| Crystal | Functional | Remark | Result |
|---|---|---|---|
| P21/c Ba3As14(001) on Pnma GeS(100) | r²SCAN+rVV10 | - | W_sep 0.18 J/m²; closest atomic contact across the interface 3.24 angstrom; interfacial dipole shift -0.45 eV |
| P21/m Ta2Se3(10-1) on I4/mmm Ca4As2O(001) | r²SCAN+rVV10 | - | closest atomic contact across the interface 2.95 angstrom; interfacial dipole shift 1.03 eV |
| GaN/Zr₀.₉Ta₀.₁O₂.₀₅ interface | r²SCAN with hybrid band edges | a learned potential made the glass | valence band offset (VBO, hole barrier) 1.016 eV |
| LaOS(111) covered by Sn(110) | r²SCAN+rVV10 with HSE06 band edges | this method failed a lab check: a barrier's change between two metals on one substrate | E_c − E_F at the interface 2.14 eV; E_F − E_v at the interface 0.37 eV |
| H-terminated diamond(111)/TiSi₂ interface | r²SCAN | - | interfacial energy per unit area (γ_int) 0.69 J/m² |
| 1L-HfSe₃/1L-MoS₂ | r²SCAN+rVV10 with HSE06 band edges | - | conduction band offset E_c(HfSe₃) − E_c(MoS₂) -0.501 eV |
| In₀.₇₅Ga₀.₂₅As₀.₁₈₇₅P₀.₈₁₂₅/InGaAs (87.5% In) heterostructure on InP(001) | HSE06 + SOC | - | conduction band offset E_c(In₀.₈₇₅Ga₀.₁₂₅As) − E_c(In₀.₇₅Ga₀.₂₅As₀.₁₈₇₅P₀.₈₁₂₅) -0.428 eV; valence band offset E_v(In₀.₇₅Ga₀.₂₅As₀.₁₈₇₅P₀.₈₁₂₅) − E_v(In₀.₈₇₅Ga₀.₁₂₅As) -0.395 eV; theoretical energy gap of In₀.₇₅Ga₀.₂₅As₀.₁₈₇₅P₀.₈₁₂₅ 1.193 eV; theoretical energy gap of In₀.₈₇₅Ga₀.₁₂₅As 0.369 eV |
| P-421m BaSe3(100) on P63/mmc CaIn2P2(0001) | r²SCAN+rVV10 | - | W_sep 1.38 J/m²; closest atomic contact across the interface 2.71 angstrom; interfacial dipole shift -0.33 eV |
| O-terminated diamond(110)/Ti₂Pd interface | r²SCAN with HSE06 band edges | this method failed its lab check | E_c − E_F at the interface 2.57 eV; E_F − E_v at the interface 2.73 eV |
| GaAs0.3125Sb0.6875/AlSb on GaSb(001) | HSE06 + SOC | - | conduction band offset E_c(AlSb) − E_c(GaAs₀.₃₁₂₅Sb₀.₆₈₇₅) 0.769 eV; valence band offset E_v(GaAs₀.₃₁₂₅Sb₀.₆₈₇₅) − E_v(AlSb) 0.387 eV; theoretical energy gap of GaAs₀.₃₁₂₅Sb₀.₆₈₇₅ 0.300 eV; theoretical energy gap of AlSb 1.456 eV |
| NbP(101) on a CuPN₂(110) substrate | r²SCAN+rVV10 | - | closest atomic contact across the interface 2.10 angstrom; interfacial dipole shift -0.64 eV |
| β-Ga₂O₃(100)/Pt₂Ga₃ interface | r²SCAN | - | interfacial energy per unit area (γ_int) 1.19 J/m² |